CuPdBaSi (R3m) by r²SCAN => elastic constant (C11) 134 GPa, elastic constant (C12) 59.2 GPa, elastic constant (C13) 28.6 GPa, elastic constant (C33) 112 GPa, elastic constant (C44) 12.5 GPa, elastic constant (C14) -2.3 GPa
C10H12N6O2 (P2_1/c) by r²SCAN+rVV10 => elastic constant (C46) 1.9 GPa
TiCu3Ga (Cmcm) by r²SCAN => elastic constant (C44) 88.1 GPa, elastic constant (C55) 28.4 GPa, elastic constant (C66) 106 GPa
Bi4Ba8O17 (P1) by r²SCAN => elastic constant (C11) 147 GPa, elastic constant (C12) 73.3 GPa, elastic constant (C13) 52.5 GPa, elastic constant (C22) 138 GPa, elastic constant (C23) 46.8 GPa, elastic constant (C33) 99.7 GPa
cubic Hf3N4 (I-43d) by r²SCAN => elastic constant (C11) 403 GPa, elastic constant (C12) 124 GPa, elastic constant (C44) 105 GPa
ScNi5Ga7 (Imm2) by r²SCAN => elastic constant (C11) 223 GPa, elastic constant (C12) 96.8 GPa, elastic constant (C13) 87.4 GPa, elastic constant (C22) 238 GPa, elastic constant (C23) 84.8 GPa, elastic constant (C33) 285 GPa
Ti3Rh3Ga2 (R3m) by r²SCAN => elastic constant (C11) 318 GPa, elastic constant (C12) 126 GPa, elastic constant (C13) 113 GPa, elastic constant (C33) 315 GPa, elastic constant (C44) 83.4 GPa, elastic constant (C14) -17.7 GPa
Cu3ScY (Cmcm) by r²SCAN => elastic constant (C44) 22.0 GPa, elastic constant (C55) 28.9 GPa, elastic constant (C66) 14.7 GPa
Bi3SnZnLa2 (P-4m2) by r²SCAN+rVV10 => elastic constant (C11) 102 GPa, elastic constant (C12) 43.2 GPa, elastic constant (C13) 40.4 GPa, elastic constant (C33) 66.8 GPa, elastic constant (C44) 29.5 GPa, elastic constant (C66) 50.1 GPa
CoC2O4·4H2O (P-1) by r²SCAN+U+rVV10 => elastic constant (C44) 30.1 GPa, elastic constant (C55) 13.1 GPa, elastic constant (C66) 13.2 GPa, elastic constant (C14) 2.2 GPa, elastic constant (C15) 7.1 GPa, elastic constant (C16) -0.1 GPa
NiZnSrF6 (P-31c) by r²SCAN+U => elastic constant (C11) 119 GPa, elastic constant (C12) 66.6 GPa, elastic constant (C13) 60.5 GPa, elastic constant (C33) 88.9 GPa, elastic constant (C44) 39.5 GPa, elastic constant (C15) 13.1 GPa
BaAu3Ga2 (Cmcm) by r²SCAN => elastic constant (C11) 101 GPa, elastic constant (C12) 71.1 GPa, elastic constant (C13) 56.0 GPa, elastic constant (C22) 92.3 GPa, elastic constant (C23) 57.1 GPa, elastic constant (C33) 94.6 GPa
VMoNi4 (C2/m) by r²SCAN => elastic constant (C44) 146 GPa, elastic constant (C55) 88.1 GPa, elastic constant (C66) 157 GPa, elastic constant (C15) 56.1 GPa, elastic constant (C25) -4.6 GPa, elastic constant (C35) -46.0 GPa
Sc3Pd2AuIn3 (P-62m) by r²SCAN => elastic constant (C11) 180 GPa, elastic constant (C12) 84.4 GPa, elastic constant (C13) 80.4 GPa, elastic constant (C33) 118 GPa, elastic constant (C44) 49.8 GPa
C8H18N10S2 (P-1) by r²SCAN+rVV10 => elastic constant (C11) 24.0 GPa, elastic constant (C12) 16.1 GPa, elastic constant (C13) 9.8 GPa, elastic constant (C22) 31.4 GPa, elastic constant (C23) 14.7 GPa, elastic constant (C33) 23.5 GPa
ZrHfSi2 (Pmc2_1) by r²SCAN => elastic constant (C44) 103 GPa, elastic constant (C55) 149 GPa, elastic constant (C66) 84.9 GPa